{"compound": "Hf5Ge3", "space_group": "P6_3/mcm", "method": "DFT-r2SCAN", "elongation of the equilibrium crystal shape": 1, "Wulff shape flatness": 1.102, "percentage of total facet area from the dominant form in the equilibrium morphology [%]": 34, "average surface energy γ_avg of the Wulff particle [J/m^2]": 1.92, "5 nm particle formation energy [eV/atom]": -0.451, "ECS sphericity": 0.96}
{"compound": "Ta2Nb3B6", "space_group": "Cmmm", "method": "DFT-r2SCAN", "elongation of the equilibrium crystal shape": 1.03, "Wulff shape flatness": 1.03, "average surface energy γ_avg of the Wulff particle [J/m^2]": 3.14, "5 nm particle formation energy [eV/atom]": -0.585, "ECS sphericity": 0.94}
{"compound": "Sc2HfN3", "space_group": "P-3m1", "method": "DFT-r2SCAN", "elongation of the equilibrium crystal shape": 1, "Wulff shape flatness": 1, "percentage of total facet area from the dominant form in the equilibrium morphology [%]": 100, "average surface energy γ_avg of the Wulff particle [J/m^2]": 1.52, "5 nm particle formation energy [eV/atom]": -1.989, "ECS sphericity": 0.81}
{"compound": "perovskite calcium ruthenium trioxide", "method": "DFT-r2SCAN", "elongation of the equilibrium crystal shape": 1.01, "Wulff shape flatness": 1.02, "average surface energy γ_avg of the Wulff particle [J/m^2]": 1.444, "5 nm particle formation energy [eV/atom]": -1.947, "ECS sphericity": 0.96}
{"compound": "Y2Zn3", "space_group": "Cmcm", "method": "r²SCAN+rVV10", "elongation of the equilibrium crystal shape": 1.2, "Wulff shape flatness": 1.064, "average surface energy γ_avg of the Wulff particle [J/m^2]": 1.28, "5 nm particle formation energy [eV/atom]": -0.180, "ECS sphericity": 0.94}
{"compound": "K3InSb2", "space_group": "Ibam", "method": "r²SCAN+rVV10", "elongation of the equilibrium crystal shape": 1.04, "Wulff shape flatness": 1.417, "average surface energy γ_avg of the Wulff particle [J/m^2]": 0.31, "5 nm particle formation energy [eV/atom]": -0.466, "ECS sphericity": 0.91}
{"compound": "Y5Si3N9", "space_group": "Cmce", "method": "DFT-r2SCAN", "elongation of the equilibrium crystal shape": 1.06, "Wulff shape flatness": 1.29, "percentage of total facet area from the dominant form in the equilibrium morphology [%]": 22, "average surface energy γ_avg of the Wulff particle [J/m^2]": 1.71, "5 nm particle formation energy [eV/atom]": -1.463, "ECS sphericity": 0.95}
{"compound": "PrMnSi", "space_group": "P4/nmm", "method": "DFT-r2SCAN", "elongation of the equilibrium crystal shape": 1, "Wulff shape flatness": 1.58, "percentage of total facet area from the dominant form in the equilibrium morphology [%]": 34, "average surface energy γ_avg of the Wulff particle [J/m^2]": 1.12, "5 nm particle formation energy [eV/atom]": -0.400, "ECS sphericity": 0.89}